DFT results

| Crystal | Symmetry | Theory | Result |
|---|---|---|---|
| SrLa2Mg | Immm | DFT (r2SCAN) | states at the Fermi level per eV per atom of its element (Sr 4d) 0.69; states at the Fermi level per eV per atom of its element (La 5d) 1.29; states at the Fermi level per eV per atom of its element (La 4f) 0.085 |
| Sr2MgGa3Ge4 | P-4m2 | DFT (r2SCAN) | states at the Fermi level per eV per atom of its element (Sr 4d) 0.16; states at the Fermi level per eV per atom of its element (Ga 4s) 0.10; states at the Fermi level per eV per atom of its element (Ga 4p) 0.19; states at the Fermi level per eV per atom of its element (Ge 4s) 0.060; states at the Fermi level per eV per atom of its element (Ge 4p) 0.22 |
| TaCoNiRh | Pmmm | DFT (r2SCAN) | states at the Fermi level per eV per atom of its element (Ta 5d) 0.10; states at the Fermi level per eV per atom of its element (Co 3d) 0.50; states at the Fermi level per eV per atom of its element (Ni 3d) 0.22; states at the Fermi level per eV per atom of its element (Rh 4d) 0.19 |
| Yb3Pd4Ge4 | Immm | DFT (r2SCAN) | states at the Fermi level per eV per atom of its element (Yb 5d) 0.40; states at the Fermi level per eV per atom of its element (Yb 4f) 2.37; states at the Fermi level per eV per atom of its element (Pd 4d) 0.25; states at the Fermi level per eV per atom of its element (Ge 4s) 0.020; states at the Fermi level per eV per atom of its element (Ge 4p) 0.51 |
| Ba4Bi3MnO12 | Im-3m | DFT (r2SCAN) | states at the Fermi level per eV per atom of its element (Ba 5d) 0.001; states at the Fermi level per eV per atom of its element (Bi 6s) 0.074; states at the Fermi level per eV per atom of its element (Bi 6p) 0.018; states at the Fermi level per eV per atom of its element (Mn 3d) 0.061; states at the Fermi level per eV per atom of its element (O 2p) 0.044 |
| ordered Hf1.5Ti0.5Rh | P4mm | DFT (r2SCAN) | states at the Fermi level per eV per atom of its element (Hf 5d) 0.49; states at the Fermi level per eV per atom of its element (Ti 3d) 0.67; states at the Fermi level per eV per atom of its element (Rh 4d) 0.55 |
| YZnSi | I41md | DFT (r2SCAN) | states at the Fermi level per eV per atom of its element (Y 4d) 0.78; states at the Fermi level per eV per atom of its element (Zn 3d) 0.016; states at the Fermi level per eV per atom of its element (Si 3p) 0.15 |
| NiRh2Te4 | C2/m | DFT (r2SCAN) | states at the Fermi level per eV per atom of its element (Ni 3d) 0.52; states at the Fermi level per eV per atom of its element (Rh 4d) 0.23; states at the Fermi level per eV per atom of its element (Te 5s) 0.020; states at the Fermi level per eV per atom of its element (Te 5p) 0.26 |
| Ti4InSn | C2/m | DFT (r2SCAN) | states at the Fermi level per eV per atom of its element (Ti 3d) 0.86; states at the Fermi level per eV per atom of its element (In 5s) 0.008; states at the Fermi level per eV per atom of its element (In 5p) 0.15; states at the Fermi level per eV per atom of its element (Sn 5s) 0.010; states at the Fermi level per eV per atom of its element (Sn 5p) 0.12 |
| Ca3Ag4Bi4 | Immm | r2SCAN+rVV10 | states at the Fermi level per eV per atom of its element (Ca 3d) 0.14; states at the Fermi level per eV per atom of its element (Ag 4d) 0.050; states at the Fermi level per eV per atom of its element (Bi 6s) 0.013; states at the Fermi level per eV per atom of its element (Bi 6p) 0.38 |
| Sc6CoRh5 | Cmmm | DFT (r2SCAN) | states at the Fermi level per eV per atom of its element (Sc 3d) 0.21; states at the Fermi level per eV per atom of its element (Co 3d) 0.14; states at the Fermi level per eV per atom of its element (Rh 4d) 0.16 |
| Fe2NiPt3 | P4/mmm | DFT (r2SCAN) | states at the Fermi level per eV per atom of its element (Fe 3d) 0.78; states at the Fermi level per eV per atom of its element (Ni 3d) 2.10; states at the Fermi level per eV per atom of its element (Pt 5d) 0.42 |